First-principles data

A substitutional iron impurity at the manganese site in intermetallic MnIr3 (I4/mmm) (1 in 8) was studied in DFT-r2SCAN, where its D(E) averaged from about 0.4 eV below to about 0.4 eV above EF equals 0.810 states/eV per atom, its spin polarization around the Fermi energy equals 1.97 %, its net magnetic moment of the simulation cell (spin only) equals 0.325 Bohr magnetons and its largest single-site spin moment (m_max) equals 3.596 Bohr magnetons.

MgLa4N (magnesium lanthanum nitride) (P-1) was studied in DFT-HSE06, where its D(E) averaged from about 0.4 eV below to about 0.4 eV above EF equals 0.825 states/eV per atom.

Within r²SCAN+SOC, intermetallic RhPt2Al4(0001) surface (R-3m) (13.7 Å film) is found to have a D(E) averaged from about 0.2 eV below to about 0.2 eV above EF of 0.129 states/eV per atom.

CdSn7O8 (cadmium tin oxide) (P4mm) was studied in rVV10, where its D(E) averaged from about 0.4 eV below to about 0.4 eV above EF equals 0.099 states/eV per atom.

Within DFT-r2SCAN, a neutral platinum vacancy in intermetallic Pt2Pd9Ag (P4/mmm) (24-atom cell, from the pure elements) is found to have an E_f of 1.26 eV.

Within DFT-PBEsol, a substitutional lead impurity at the indium site in rock-salt InAs (Fm-3m) (1 in 16) is found to have a D(E) averaged from about 0.4 eV below to about 0.4 eV above EF of 0.529 states/eV per atom.

Within HISS, the (010) surface plane of NaO (sodium oxide) (Immm) (19.4 Å film) is found to have a CBM depth below vacuum of 1.60 eV.

Within TM, the (100) surface plane of Pd3Se (palladium selenide) (Cmcm) (11.5 Å film) (remark: doubtful: it includes the strain energy of another functional's geometry) is found to have a surface formation energy of 1.68 J/m².

Within r²SCAN+SOC, a substitutional cadmium impurity at the gallium site in intermetallic Sc3RuGa2Al3 (P31m) (1 in 6) is found to have a D(E) averaged from about 0.4 eV below to about 0.4 eV above EF of 0.548 states/eV per atom.

intermetallic CsRbMg2Bi2 (P4mm) was studied in r²SCAN+D3(BJ)-ATM, where its theoretical largest energy gap near the Fermi level equals 0.935 eV and its theoretical energy of the lowest unoccupied state relative to the highest occupied state equals 0.935 eV.

A (001)-oriented slab of intermetallic Nb2Cu (about 9 Å thick, with Cr for the outermost Nb) was studied in HISS (remark: doubtful), where its vacuum work function equals 4.27 eV.

The (100) surface of MgAl2GeN4 (I-42m) (11.3 Å film) was studied in DFT-r2SCAN, where its ionisation energy equals 6.14 eV.

GeSiC (I-4m2) was studied in SCAN+rVV10, where its D(E) averaged from about 0.4 eV below to about 0.4 eV above EF equals 0.113 states/eV per atom.

Within SG4, LiH3S2 (C2/m) is found to have an electron band mass of 0.53 m0.

A substitutional tantalum impurity at the zirconium site in Zr2Co3Si4 (zirconium cobalt silicide) (P21/c) (1 in 8) was studied in DFT-PBEsol, where its D(E) averaged from about 0.4 eV below to about 0.4 eV above EF equals 0.539 states/eV per atom.

Within DFT-r2SCAN, Cd3S2Se (Cc) is found to have a cell volume per atom of 26.6 Å³ per atom.

Within HISS, the (110) surface of Ta5W4 (I4/mmm) (13.7 Å film) is found to have a D(E) averaged from about 0.2 eV below to about 0.2 eV above EF of 0.656 states/eV per atom.

Within DFT-HSE06, a neutral Zn vacancy (14-fold site) in Pd4Zn2GaSn (P4/mmm) (32-atom cell) is found to have a D(E) averaged from about 0.4 eV below to about 0.4 eV above EF of 0.299 states/eV per atom.

Within DFT-r2SCAN, a substitutional boron impurity at the carbon site (site 4 of 6) in PbSi2C3 (P3m1) (5.56% B) is found to have a lattice parameter a of 3.289 Å, a c lattice constant of 16.51 Å, an average distance from the impurity site to the 4 nearest atoms of 1.993 Å and a per-atom volume change ΔV/V0 of 0.753 %.

intermetallic W3Pt (Pm-3n) was studied in PET-OMAD-S (machine-learned potential), where its cell volume per atom equals 15.5 Å³ per atom.

Within DFT-PBEsol, neutral zinc on the scandium site in intermetallic ScZrZn2 (Fm-3m) (32-atom cell, from the pure elements) is found to have an E_f of 0.76 eV.

Within SOGGA, the neutral nitrogen interstitial in intermetallic Hf3CuZn8 (Cm) (36-atom cell) is found to have a D(E) averaged from about 0.4 eV below to about 0.4 eV above EF of 0.520 states/eV per atom.

A (001)-oriented slab of Fe5Ni6Ge (iron nickel germanide) (about 10 Å thick (on the ordered crystal's own axes), with Cr for the outermost Fe) was studied in DFT-PBEsol, where its total magnetic moment per atom equals 1.38 μ_B/atom.

Within DFT-PBEsol, a substitutional sulfur impurity at the nitrogen site (site 1 of 3) in Ti4CrC2N3 (R3m) (1 in 12) is found to have an energy of substitution of 2.01 eV.